First-principles data

## Rh(acac)(cod) adsorbed on Rh(211) precovered with 7.9 O per nm², 1.78 nm² cell, acac: acetylacetonate, cod: 1,5-cyclooctadiene
rev-vdW-DF2 results
remark: the surface itself rearranges
net Bader charge of the adsorbate: 0.43 e
Δφ on adsorption: -1.08 eV
highest unscaled harmonic adsorbate frequency ω_max: 3070 cm⁻¹

## O/Cu(111) at a coverage of 6.1 atoms/nm², recoil ejection of CuO from the surface, kick along the outward normal to the group CuO as a whole with ligands that it shared with its neighbours, which has 9 Cu-Cu and 2 O-Cu bonds to the surface and whose Cu lies 1.13 Å below the highest atom, 0.66 nm² cell at 0 K
r²SCAN molecular dynamics results
remark: this method missed its lab check on differences between elements' cohesive energies; a weaker kick sends it skimming sideways, and might free it in the end; the threshold for a recoil of one of its atoms alone could be quite different
recoil ejection threshold: 7.61 eV
threshold recoil energy as a multiple of the removal energy without relaxation: 1.27

## α-quartz SiO2 (P3221), Os on Si's site, charge -1, spin 3/2, about C2 symmetry, nucleus: O with 1 Si at 1.60 Å and 1 Os at 1.93 Å, 1.93 Å from the atom with the most spin, mean of 2 alike
HSE06 results
principal component of A(¹⁷O) with the smallest absolute value: -3.75 MHz
¹⁷O HFC principal value A_ii (second largest in magnitude): 7.91 MHz
largest-magnitude principal value of the ¹⁷O hyperfine tensor: -8.69 MHz
core correction A_1c to the ¹⁷O Fermi-contact hyperfine coupling: 6.60 MHz

## alpha-Al2O3 (R-3c), C on Al's site next to C on Al's site, charge +4, Ci symmetry, local vibrational mode: the 2nd highest of 6, shared by the defect's C and C
r2SCAN results
remark: its lab check passed, but had no case like this
harmonic isotopic shift Δν of the doubly labelled ¹³C₂ defect relative to the ¹²C₂ defect: -41.7 cm⁻¹

## amorphous indium gallium zinc oxide with an atomic ratio of In:Ga:Zn = 1:3:6, Zn atom (neighbours O at 2.01, 2.02, 2.04 and 2.07 Å; H at 1.69 Å; nearest metal Ga at 2.76 Å; 1.69 Å from the defect) at interstitial H (charge -1; as H on metal; nearest metals Zn at 1.7 Å, Ga at 1.7 Å, Zn at 2.5 Å, Zn at 2.9 Å and Zn at 3.1 Å)
LAK on r²SCAN geometries results
remark: such values missed their lab check; a learned potential made the glass; usually not the lowest form at this charge
C_Q (e²qQ/h) of ⁶⁷Zn: 12.4 MHz
quadrupole asymmetry parameter η: 0.48

## SiH3N(CH3)2(ads) on TiSi2(111) (C54 phase, Si-terminated, precovered with CH3CH(CH3)O at 4.4 × 10¹⁴ cm⁻²), 1.36 nm² cell
optB88-vdW//rev-vdW-DF2 results
remark: the same calculation in rev-vdW-DF2 missed its lab check on clean surfaces; the surface itself rearranges; the layer rearranges into a lower form than its reference; an adsorbed state may be short-lived; it may split as it lands; the search may have missed a lower arrangement of the layer
surface binding energy of the adsorbate, E_b (negative if bound): -0.47 eV

## BSG (Si30B8O72, B:Si = 4:15), reaction Si-O + HCl → Si-Cl + H-O of one molecule with one Si-O bond, at one 1.62 Å bond picked as typical, with the attacked Si bonded to 4 O, and the leaving O to 2 Si at an angle of 151° to the bond
PBE0-D3(BJ) on r²SCAN+rVV10 geometries results
remark: not checked against measurements; the glass is a bond-switching model
initial-state energy (molecule next to the bond) referenced to the free gas and the bare glass: -0.46 eV

## 2H-MoS2 (P63/mmc), interstitial Ta
HSE06 results
remark: a lower state may be missing; spin-orbit coupling matters here, and is left out; less sure for a partly filled d or f shell; this method missed its lab check
double donor level (+2/+1) below E_c: 0.32 eV
transition level (+1/-1) below E_c: 0.19 eV

## (O2)_i in amorphous In–Ga–Zn–O (In:Ga:Zn = 3:1:2), at a site beside a void where it rests at charge 0 as a triplet O2 molecule, with O bonded to Zn at 2.27 Å, and O bonded to Zn at 2.13 Å
HSE06 (relaxed in HSE06) results
remark: a learned potential made the glass; not checked against measurements, and a related check on crystals missed; one site in one model; includes a lasting rearrangement of the glass
double acceptor level (-1/-2) below E_c: 0.29 eV

## amorphous In-Ga-Zn oxide (In:Ga:Zn = 3:2:1), Ga atom (bonded to 4 O; 3.33 Å from the defect) at an O vacancy (charge 0; the missing O was bonded to 1 In and 2 Ga; nearest metals Ga at 1.5 Å, Ga at 1.7 Å, In at 2.7 Å, Ga at 3.3 Å and Zn at 3.6 Å)
LAK on r²SCAN geometries results
remark: such values missed their lab check; a learned potential made the glass
NQCC C_Q for Ga-71: -9.6 MHz

## amorphous Ru50W50, melt-quenched
PBEsol results
remark: a learned potential made the glass
D(E_F): 0.84 states/(eV atom)

## MgO (magnesium oxide) (#225), (Na_Mg–Na_Mg) defect complex, in its lowest form at each charge
HSE06 results
remark: the pair may not be bound; the supercell may bias an open shell's anisotropy; not checked against measurements
(-1/-2) charge transition level above the VBM at -1.5% hydrostatic volume change: 1.003 eV
(-1/-2) charge transition level above the VBM at +1.5% hydrostatic volume change: 0.967 eV
defect level (-1/-2) above E_v with -2% biaxial strain in the (001) plane, in the energetically preferred orientation: 0.980 eV
defect level (-1/-2) above E_v with +2% biaxial strain in the (001) plane, in the energetically preferred orientation: 0.922 eV
(-1/-2) charge transition level above the VBM at -1% strain under uniaxial stress along [110], most favorable defect orientation: 0.984 eV
(-1/-2) charge transition level above the VBM at +1% strain under uniaxial stress along [110], most favorable defect orientation: 0.936 eV

## Ga-site vacancy close to the Al2SiO5/GaN(0001) interface, 3.5 Å into the GaN from interface 1, the Ga face, (0001), of GaN against Al2SiO5, at a site bonded to 4 N
r2SCAN results
remark: one site in one model; a metastable level in HSE06; the same calculation in HSE06 missed its lab check
thermodynamic charge transition level ε(0/-1) referenced to the GaN valence band maximum: 1.04 eV
thermodynamic charge transition level ε(-1/-2) referenced to the GaN valence band maximum: 1.40 eV

## HfF4(100), ligand transfer F* + SiBr4 → Br* + SiFBr3, which hands Br to a top Hf atom (originally bonded to 6 F), 1.52 nm² cell
RPBE//r²SCAN+rVV10 results
remark: r2SCAN+rVV10 missed its lab check on barriers
activation energy E_a, referenced to the adsorbed state: 1.18 eV
TS energy relative to separated reactants: 1.87 eV
transition-state energy relative to the adsorbed products: 1.17 eV

## CH3 adsorbed on the (111) face of Al3Sc terminated by both aluminum and scandium and already bearing 10.3 scandium adatoms per square nanometer, 1.16 nm² cell
RPBE//rev-vdW-DF2 results
remark: the same calculation in rev-vdW-DF2 missed its lab check on clean surfaces
surface binding energy of the adsorbate, E_b (negative if bound): -2.27 eV
adsorption energy difference from the bare surface (positive if weaker): -0.61 eV

## protonolysis reaction Hf(CH3O)3I(g) + HI(g) → Hf(CH3O)2I2(g) + CH3OH(g)
PBE0-D3(BJ)//ωB97X-D3(BJ) results
remark: the same calculation in ωB97M-V missed its lab check on activation energies
ΔH‡(298 K) relative to separated reactants on the singlet surface: -8.5 kJ mol⁻¹

## sphalerite-type cadmium telluride, (H_i–V_Cd) defect complex, in its lowest form at each charge
r2SCAN results
remark: not checked against measurements
relaxation volume for q = -1, E_F at the VBM: -18.5 Å3
V_rel (q = -1, E_F = CBM): -31.2 Å3
strain derivative of the defect formation energy, dE_f/dε, for biaxial tension in the (001) plane, q = -1, E_F at the VBM: 30 meV/%
lowest slope of formation energy vs. tensile strain among defect orientations, uniaxial stress along [110], charge -1, Fermi level at the valence band maximum: 11 meV/%
max. dE_f/dε over orientations (uniaxial stress ∥ [110], tensile ε > 0, q = -1, E_F = E_VBM): 19 meV/%

## ZnO (P63mc) with I on 6.25% of the O sites (2.6×10²¹ cm⁻³), periodic array of neutral dopants, at the undoped r2SCAN lattice, no spin-orbit coupling
HSE06 on r²SCAN geometries results
remark: not checked against measurements; the structure may be peculiar to so small a cell
free-electron count per dopant: 1

## a Ge dangling bond (backed by two Ge and one O) near the interface of GeO2 on Ge(001), 0.9 Å into the Ge from interface 1, total charge -1, reaction: Ge-H → H in one of that atom's back bonds
r²SCAN + harmonic transition-state theory results
remark: one path at one site in one model; a carrier stays in the bands, so the reacting atoms have another charge; only H's modes are counted; no tunnelling; not checked against measurements
ratio of forward rate constants for H and D, k_f(H)/k_f(D), at 125 °C: 1.8
ratio of forward rate constants for H and D, k_f(H)/k_f(D), at 400 °C: 1.6
k_r,H/k_r,D at 125 °C: 1.3
k_r,H/k_r,D at 400 °C: 1.4

## parallel bilayer of GaSe-type AlSe on SnS2 in AbC BccB stacking, sites lettered from the bottom, anions in capitals, strained to a common lattice
HSE06-D3(BJ) on r²SCAN+rVV10 geometries results
remark: not checked against measurements
potential step (top vacuum minus bottom vacuum): 54.5 mV

## amorphous gallium-zinc oxide (1:5 Ga:Zn), O atom (bonded to 1 Ga and 3 Zn; 2.83 Å from the defect) at an O vacancy holding two H (charge 0; as two H on metals; the missing O was bonded to 2 Ga and 1 Zn; nearest metals Ga at 1.8 Å, Zn at 2.0 Å, Ga at 2.8 Å, Zn at 3.2 Å and Zn at 3.3 Å)
HSE06 on r²SCAN geometries results
remark: such values missed their lab check; a learned potential made the glass; includes a lasting rearrangement of the glass
nuclear quadrupole coupling constant C_Q of ¹⁷O: -3.16 MHz

## H_i in a-SnO2, mean over sites
HSE06 (relaxed in HSE06) results
remark: a learned potential made the glass; not checked against measurements; only 6 of 18 sites gave a value; in r2SCAN it would probably ionise first at some sites
lowest elementary-step migration energy of metal-bound H to another metal, charge -1: 0.81 eV

## the aqueous oxidation of the Si-Ge bond of SiH2(OH)-GeH3 (a cluster model of SiGe) by H2O2 with F⁻, 3 further explicit waters, etchant at 1 mol/L, its parts already together, multistep oxidation
ωB97M-V/SMD//B3LYP-D4 results
remark: this method missed its lab check
Gibbs free energy of association of the separated reactants into the reactant complex at 25 °C: 8.1 kJ mol⁻¹
ΔG‡(TS1) vs. separated reactants (Si–O formation + H transfer, 25 °C): 46.8 kJ mol⁻¹
Gibbs free energy of the first intermediate (adduct) relative to the separated reactants at 25 °C: 41.2 kJ mol⁻¹
G(TS2, 2 H transfers) − G(separated reactants) at 25 °C: 51.9 kJ mol⁻¹
ΔG of the second intermediate vs. separated reactants (adduct, 25 °C): 39.6 kJ mol⁻¹
Gibbs free energy of TS3 relative to separated reactants, Ge-O formation with Si-Ge and O-O cleavage and H transfer, at 25 °C: 68.2 kJ mol⁻¹

## an O vacancy near the interface of SiO2 on the polar faces of 4H-SiC (model 3), 3.1 Å into the amorphous SiO2 from interface 2, the C face, (000-1), of 4H-SiC against SiO2, at a site bonded to 2 Si
HSE06 results
remark: one site in one model; shallow levels aren't counted
equilibrium defect charge for any Fermi-level position in the band gap of 4H-SiC: 0.00 e